[LAK on r2SCAN geometries] amorphous In-Ga mixed oxide with a molar In-to-Ga ratio of 3:1, O atom (bonded to 4 In; 3.89 Å from the defect) at an O vacancy with one H 3.2 Å away (charge -1; as H on metal; the missing O was bonded to 4 In; the metals nearest to the vacant site are In at 1.8 Å, In at 1.8 Å, In at 2.4 Å, In at 3.8 Å and In at 3.8 Å) (remark: such values missed their lab check; a learned potential made the glass; metals trap two of the electrons, and in HSE06 such forms are almost never as stable as charge +1; the sign means little, as η is near 1): ¹⁷O quadrupolar coupling constant C_Q = 2.04 MHz
[r2SCAN+rVV10] Hf0.5Zr0.5O2 (polar orthorhombic, Pca2_1) with Sr on 3.12% of cation sites and O-site vacancies of which 1.56% of O sites are compensating and 1.56% uncompensated, stress-free, one quasi-random Zr16Hf15SrO62 cell (remark: not checked against measurements): mean strain-clamped static permittivity, electronic plus ionic = 24.1, ε∞ (mean) = 5.03, static k value along the long a-axis at fixed strain = 21.7, ε22^S (static) = 25.4, clamped static relative permittivity along the polar axis c = 25.4
[r2SCAN] amorphous In-Ga-Zn-O (In:Ga:Zn = 2:1:3), O atom (bonded to 2 Ga and 1 Zn; 3.94 Å from the defect) at an O vacancy holding one H (charge -1; as H on metal; the missing O was bonded to 1 Ga and 3 Zn; nearest metals Ga at 1.8 Å, Zn at 1.9 Å, Zn at 2.5 Å, Zn at 2.9 Å and Zn at 3.3 Å) (remark: not checked against measurements; a learned potential made the glass; it may ionize in a larger cell; metals trap two of the electrons, and in HSE06 such forms are almost never as stable as charge +1; without the cell's charged background, about 0.2 eV higher per unit of positive charge; with the core hole its sign may differ): initial-state O 1s binding energy relative to the average for oxygen in the defect-free film = 0.33 eV, O 1s BE shift (initial state only, same atom, defective minus pristine) = 0.00 eV
[LAK on r2SCAN geometries] amorphous In-Ga-Zn oxide (In:Ga:Zn = 3:2:1), O atom (bonded to 3 In; 3.22 Å from the defect) at an O vacancy (charge 0; the missing O was bonded to 3 In and 1 Ga; nearest metals In at 1.9 Å, In at 2.1 Å, In at 2.4 Å, Ga at 2.4 Å and Ga at 3.7 Å) (remark: such values missed their lab check; a learned potential made the glass; it may ionize in a larger cell): ¹⁷O quadrupolar coupling constant C_Q = 4.08 MHz
[r2SCAN+rVV10] gadolinium- and germanium-doped Pca2_1 Hf0.5Zr0.5O2 with the two dopants on 6.25% and 3.12% of the cation sites respectively and 1.56% of the O sites vacant for charge compensation, stress-free, one quasi-random Zr15Hf14Gd2GeO63 cell, single domain, axis 1 the long one and 3 along the polarization as counted from fluorite (remark: not checked against measurements): stiffness matrix element C44 = 73 GPa, stiffness matrix element C55 = 68 GPa, stiffness matrix element C66 = 109 GPa
[harmonic transition-state theory on rev-vdW-DF2] dissociation of adsorbed Ti(CH3)2 into adsorbed Ti(CH2)(CH3) and H on Si/Ti-terminated C54 TiSi2(131) (a < b < c setting) (remark: this method missed its lab check on barriers; the barrier may be too low, as DFT didn't follow the whole path): log10(kf/s⁻¹) at 200 °C = 3.4, log10(kf/s⁻¹) at 300 °C = 5.1, log10(kf/s⁻¹) at 400 °C = 6.2, log10 of the reverse rate constant in s⁻¹ at 300 °C, per site at unit coverages = 8.8
[HISS + one-dimensional multiphonon theory with HSE06 coupling] 4H-SiC (space group No. 186), defect pair of silicon-site vanadium and a carbon-site vacancy, on the hexagonal site of C and the hexagonal site of Si, net spin 1 μB at charge 0 and 0 μB at charge -1 (remark: the spin is unsure; the carrier changes its orbital on the way; such values missed their lab check badly, and real capture can be far faster): direct nonradiative multiphonon electron capture cross section at T = 300 K, initial charge state 0 = 5.3e-21 cm²
[HSE06] diamond-cubic Ge, tantalum substitutional (TaGe), at the measured lattice, charge -1, spin 1, about Td symmetry, nucleus: Ta with 4 Ge at 2.52 Å, part of the defect and with the most spin (remark: transition-metal guests' couplings missed their lab check; much of the isotropic part may be the PAW potential's error; the PAW potential made test molecules' isotropic parts too large; the orbital term is left out, and may be large; the isotropic part lacks core polarization; in a test radical the isotropic part was over 25% off the all-electron value): ¹⁸¹Ta principal hyperfine constant of smallest magnitude = -94.3 MHz, ¹⁸¹Ta hyperfine matrix eigenvalue with the middle absolute value = -94.3 MHz, largest-magnitude principal value of A(¹⁸¹Ta) = -94.3 MHz
[HSE06] Ge4SeS3 (space group No. 2), germanium-site lead (PbGe), an ordered alloy, on the 2i site with 3 S neighbours at a mean 2.44 Å: only stable charge state q = 0.00 e
[r2SCAN] Li/In co-doped rocksalt ZnO with 16.7% Li and 16.7% In on the cation sites, stress-free, one quasi-random Zn32Li8In8O48 cell (remark: not checked against measurements): lattice parameter a = 4.317 angstrom
[r2SCAN] amorphous In-Ga-Zn-O (In:Ga:Zn = 3:1:2), O atom (bonded to 3 In and 1 Ga; 2.83 Å from the defect) at an O vacancy holding two H (charge 0; as two H on metals; the missing O was bonded to 1 In and 2 Zn; nearest metals Zn at 2.0 Å, In at 2.0 Å, Zn at 2.3 Å, In at 3.2 Å and Ga at 3.5 Å) (remark: such values missed their lab check; a learned potential made the glass): ¹⁷O quadrupolar coupling constant C_Q = 2.99 MHz, EFG asymmetry parameter η = 0.52
[r2SCAN] β-Ga2O3 (space group C2/m), Ti on Ga's site next to a vacancy of O, on the Ga site with 6 O neighbours at a mean 2.00 Å and the O site with 3 Ga neighbours at a mean 1.87 Å, net spin 1 μB at charge +2 and 0 μB at charge +1, in a metastable form at charge +2 (remark: one charge is never the lowest (negative U); the pair isn't bound at some charges; such barriers missed their lab check, and real ones can be far lower): classical barrier to electron trapping by the defect in charge state +2, from configuration-coordinate curves = 0.20 eV, Marcus barrier for conduction-band electron capture by the +2 charge state = 0.23 eV
[DD-PBE0 on HSE06 geometries] zinc-blende SiGe, silicon-site selenium (SeSi), an ordered alloy, charge +1, spin 1/2, about Td symmetry, nucleus: Se with 4 Ge at 2.59 to 2.60 Å, part of the defect, 2.59 Å from the atom with the most spin: net spin within the atom's Voronoi cell = 0.041 electrons
[HSE06 on r2SCAN geometries] amorphous In-Zn mixed oxide with a molar In-to-Zn ratio of 1:5, O atom (bonded to 4 Zn; 2.86 Å from the defect) at an O vacancy holding one H (charge -1; as H on metal; the missing O was bonded to 2 In and 2 Zn; nearest metals Zn at 1.8 Å, In at 2.3 Å, In at 2.4 Å, Zn at 2.7 Å and Zn at 3.6 Å) (remark: such values missed their lab check; a learned potential made the glass; it may ionize in a larger cell; metals trap two of the electrons, and in HSE06 such forms are almost never as stable as charge +1): ¹⁷O quadrupolar coupling constant C_Q = 1.67 MHz
[RPBE on r2SCAN geometries] NbSi2 (space group No. 180), antimony diffusion via vacancies, on Si's site, paired with a vacancy of Si, rich limits set by the pure elements or spontaneous vacancies, ignoring other compounds (remark: the same calculation in r2SCAN missed its lab check; diffusion in real samples may be far faster): Q with thermal equilibrium vacancies (Nb-rich limit) = 2.01 eV, Q with thermal equilibrium vacancies (Si-rich limit) = 2.80 eV
[PBEsol] lone Nb ad-atom on Mo(211) (remark: the same calculation in r2SCAN+rVV10 missed its lab check on metal adatoms): Eb of the adatom relative to the free atom (negative = bound) = -7.333 eV
[HSE06 (partly with r2SCAN force constants) + T-matrix and Boltzmann transport] rutile GeO2 (space group P42/mnm), interstitial Mg, charge +2, no free-carrier scattering, 1e20 defects/cm³ (remark: the same calculation in r2SCAN missed its lab check on dopants that give free carriers; the defect's scattering is probably a little low): average phonon-defect scattering rate at 1.5 THz = 3.8 ns⁻¹, average phonon-defect scattering rate at 2 THz = 14 ns⁻¹, average phonon-defect scattering rate at 3 THz = 94 ns⁻¹, average phonon-defect scattering rate at 4 THz = 240 ns⁻¹, average phonon-defect scattering rate at 6 THz = 150 ns⁻¹, average phonon-defect scattering rate at 8 THz = 130 ns⁻¹
[RPBE//rev-vdW-DF2] reaction Pt(CH2CHCH2)2* → Pt(CH2CHCH2)* + CH2CHCH2* on Si-terminated PtSi(011) (axes b < a < c) precovered with 5.7 I per nm², 1.58 nm² cell (remark: the layer rearranges into a higher form than its reference, and a lower one may exist): TS energy vs. gas-phase reactant = 2.71 eV, difference in gas-referenced transition-state energy between the covered and clean surfaces (covered − clean) = 4.72 eV
[transition-state theory on r2SCAN+rVV10] isolated Co adatom on Cu(111) under 3% biaxial compressive strain (remark: not checked against measurements; only a scale, as the barrier is under 3 kT): per-path rate constant for hopping in the lowest-barrier direction at 25 °C = 1.3e+12 s⁻¹, per-path rate constant for hopping in the lowest-barrier direction at 100 °C = 1.4e+12 s⁻¹, per-path rate constant for hopping in the lowest-barrier direction at 250 °C = 1.6e+12 s⁻¹, per-path rate constant for hopping in the lowest-barrier direction at 400 °C = 1.7e+12 s⁻¹
[LAK on r2SCAN geometries] amorphous Ga-Zn mixed oxide with a molar Ga-to-Zn ratio of 1:5, O atom (bonded to 2 Ga and 1 Zn; 2.72 Å from the defect) at an O vacancy holding one H (charge -1; as H on metal; the missing O was bonded to 2 Ga and 1 Zn; nearest metals Ga at 1.4 Å, Ga at 1.6 Å, Zn at 1.7 Å, Zn at 3.2 Å and Zn at 3.3 Å) (remark: such values missed their lab check; a learned potential made the glass; it may ionize in a larger cell; metals trap two of the electrons, and in HSE06 such forms are almost never as stable as charge +1): ¹⁷O quadrupolar coupling constant C_Q = 4.57 MHz
[PBEsol] lone Pd ad-atom on Rh(110): d_min(adatom–Rh) at the saddle point of the lowest-energy hopping path = 2.47 angstrom, adatom z coordinate at the saddle point of the easiest hop, with the clean surface's topmost atom at z = 0 = 1.39 angstrom, Bader charge at the transition state of the lowest-barrier hop = -0.07 e, absolute Hirshfeld spin moment of the adatom at the saddle point of the easiest hop = 0.00 μ_B
[PBEsol] RuAl (space group Pm-3m), randomly placed Al vacancies, 2.8 per 100 lattice sites, or 6% of the Al sites, begun with parallel moments (remark: relaxed without spin): mean absolute local magnetic moment = 0.00 μ_B, maximum absolute atomic magnetic moment = 0.01 μ_B
[r2SCAN ΔSCF on r2SCAN+rVV10 geometries] fluorinated monoclinic HfO2(-111), with 18.3 F per nm², N atom (bonded to 2 C and Zr, and to Hf of the surface; one of 2 alike) of intact adsorbed Zr(NMe2)4, coverage 0.76 per nm² (remark: not checked against measurements; the surface is metastable, as it has a lower form; a bond of the surface opens): core-level shift (CLS) of N 1s relative to N with 2 C and one Zr as bonded neighbours in the isolated Zr(NMe2)4 molecule = 2.02 eV, initial-state ΔBE of N 1s (reference: N bonded to 2 C and Zr in Zr(NMe2)4 vapor) = 3.11 eV, ΔEFS, final-state part of the N 1s CLS referenced to N bound to 2 C and Zr in gaseous Zr(N(CH3)2)4 = -1.09 eV
[PBEsol ΔSCF on r2SCAN+rVV10 geometries] bare In0.5Ga0.5As(110), C atom (bonded to 3 H and Si; one of 2 alike) of intact adsorbed SiMe2(NMe2)2, coverage 0.69 per nm² (remark: not checked against measurements; the alloy is an ordered stand-in): carbon 1s core-level shift (CLS) vs. the C atom with 3 H and one Si as nearest neighbours in the free SiMe2(NMe2)2 molecule = -0.19 eV